Calculated properties

alpha-GaN, missing N atom paired with a Fe-on-Ga substitution, N↑ − N↓ equivalent to 4 μB at q = +2 and 5 μB at q = +1
functional: r²SCAN
remark: from an extrapolated curve; such values missed their lab check
relaxation energy (charge +2, from the geometry of charge +1): 0.74 eV
Huang Rhys factor (charge +2, from the geometry of charge +1): 39

corundum (Al2O3), Si-on-Al substitution paired with a Ga-on-Al substitution, lowest-energy configuration for each charge state
functional: r²SCAN
remark: not checked against measurements
lowest principal value of the elastic dipole (positive if it expands the crystal) (charge +1, Fermi level at the valence band top): -2.4 eV
middle principal value of the elastic dipole (positive if it expands the crystal) (charge +1, Fermi level at the valence band top): -1.8 eV
highest principal value of the elastic dipole (positive if it expands the crystal) (charge +1, Fermi level at the valence band top): 5.8 eV

cubic diamond (C), substitutional Pd, N↑ − N↓ equivalent to 0 μB at q = +2 and 1 μB at q = +1
functional: DD-r²SCAN
remark: such values missed their lab check
vertical emission energy if radiative (electron capture at charge +2): 4.24 eV
vertical photoionization energy (electron release from charge +1): 4.80 eV
vertical emission energy if radiative (hole capture at charge +1): 0.78 eV
vertical photoionization energy (hole release from charge +2): 1.34 eV

zinc-blende ZnSe (space group F-43m), Al on Zn's site next to Li on Zn's site, charge 0, Cs symmetry, atom: the defect's Li, with 4 Se as neighbours
functional: r²SCAN
on-site force constant (stiffest axis, with all other atoms held): 3.78 eV/Å²
on-site force constant (middle axis, with all other atoms held): 3.72 eV/Å²
on-site force constant (softest axis, with all other atoms held): 3.18 eV/Å²

baddeleyite-type HfO2, Nb-on-Hf substitution paired with a Lu-on-Hf substitution, charge +1, spin 1/2, about C1 symmetry, nucleus: Hf with 7 O at 2.03 to 2.29 Å, 2.14 Å from the atom with the most spin
functional: PBEsol on HSE06 geometries
remark: the isotropic part lacks core polarization
isotropic ¹⁷⁷Hf hyperfine coupling a: -12.4 MHz
axial ¹⁷⁷Hf hyperfine coupling b (A∥ = a + 2b): -0.39 MHz

hexagonal V2AlC (space group P63/mmc), B at a vacancy trap on the C sublattice, B with 6 V neighbors, incl. vacancy formation, μ_B from α-B, μ_C from elemental C
functional: r²SCAN
remark: not checked against measurements
solution energy (without zero-point energy): 0.78 eV

amorphous InGaZnO_x (In/Ga/Zn molar ratio 3/1/1), Zn atom (bonded to 4 O at 1.91 to 2.01 Å), defect-free, melt-quenched sample 6
functional: LAK on r²SCAN geometries
remark: such values missed their lab check; a learned potential made the glass
quadrupole coupling C_Q of ⁶⁷Zn: 17.0 MHz

monoclinic Al7BN8 (space group Cm), Cr-on-Al substitution, alloy with ordered site occupancy, 4b crystallographic site with 4 adjacent nitrogen atoms, 1.90 Å away on average
functional: DD-RSH-CAM
remark: less sure for a partly filled d or f shell; a charge may not be stable; this method missed its lab check
transition level above valence band (+3/+2): 0.10 eV
transition level below conduction band (+3/+2): 5.79 eV

the reaction SiH3Cl* → SiH3* + Cl* on Si-terminated Mo3Si(110) precovered with 8.9 Si per nm², 1.35 nm² cell
functional: optB88-vdW//rev-vdW-DF2
remark: the same calculation in rev-vdW-DF2 missed its lab check on clean surfaces' barriers; it binds differently on the clean surface
energy of the transition state less that on the clean surface, both relative to the gas: 1.26 eV

gaseous Sb(OH)2, name: dihydroxoantimony
functional: binary-encounter-Bethe (BEB) theory on G0W0 levels//ωB97X-D3(BJ)
remark: this method missed its lab check
peak total electron-impact ionization cross section: 8.51 Å²

gas-phase electron–SeH(NiPr2) collision process yielding the Se(NiPr2)⁺ fragment ion, a neutral H atom and 2 free electrons
functional: PBE0-D3(BJ)//ωB97X-D3(BJ)
remark: not checked against measurements
thermochemical threshold energy at 0 K: 9.86 eV

HfZrO4 (space group Pc), Mg on Hf's site next to a vacancy of O, an ordered alloy, in its lowest form at each charge
functional: r²SCAN
remark: not checked against measurements
relaxation volume (charge -1, Fermi level at the valence band top): 0.6 Å³
relaxation volume (charge -1, Fermi level at the conduction band bottom): -1.5 Å³

orthorhombic IrSi (space group Pnma), diffusion of interstitial P, P on the Si site with that Si atom displaced, slowest direction, along [001]
functional: r²SCAN + harmonic transition-state theory
remark: not checked against measurements; the lowest interstitial has a host atom off its site, which may take a high barrier to reach; in the undisturbed crystal it would dissolve less, bind to vacancies more strongly and perhaps move faster; one saddle of the network is mostly a move of host atoms, with an assumed prefactor; one hop wasn't confirmed by a DFT saddle, so a barrier may be higher; most of the impurity would be trapped at vacancies, so a measured diffusivity would be lower
log10 of the diffusivity in m²/s (100 °C): -29.7
log10 of the diffusivity in m²/s (400 °C): -19.4
log10 of the diffusivity in m²/s (800 °C): -14.7
activation energy of diffusion (Arrhenius slope at 400 °C): 1.70 eV
log10 of the diffusion prefactor D0 in m²/s (400 °C): -6.7

diffusion of the interstitial H along the coincidence interface of Si-terminated CoSi2(111) with Ta-terminated WC-type TaN(0001), lattices matched 7:12 by surface cells, in-plane rotation 10.9°, TaN lattice strained to fit by -2.2% and -2.2%
functional: PBEsol
remark: the same calculation in r2SCAN missed its lab check; an idealized interface
segregation energy from the same defect in bulk CoSi2 (negative if bound): -1.14 eV

glassy La2Si2O7, reaction Si-O + H2 → Si-H + H-O of one molecule with one Si-O bond, reaction at Si in 4-fold O coordination, cleaving a representative 1.61 Å bond to O that is linked to 1 Si and 2 La at 100° and 143° to the cleaved bond
functional: r²SCAN+rVV10
remark: a learned potential made the glass; the attacked bond doesn't fully break
calculated gap of the cell at Γ (at the transition state): 3.92 eV
calculated gap of the cell at Γ (in the product): 4.55 eV

Mo on the Al site at the (112)[1-10] symmetric tilt grain boundary in θ-CuAl2, area per solute atom of 0.83 nm²
functional: RPBE
remark: not checked against measurements; the fracture surfaces are metastable
Rice-Wang change in the work of separation per solute atom (negative if embrittling) (solute at its most stable site on either fracture surface): 0.20 eV